Computed values

1. α-cristobalite SiO2(101) with 4.9 single silanols per nm², gain peak (mostly the rock of CH3 bonded to N) in the infrared difference spectrum (after less before, reacting groups only, field normal to the surface, 20 cm-1 line width) of the step O-H* + HfCp(NMe2)3 → O-Hf(NMe2)3* + CpH, 1.6 nm² cell: r2SCAN+rVV10 (remark: such values missed their lab check in r2SCAN+rVV10; the product may have lower forms) harmonic vibrational frequency 1279 cm⁻¹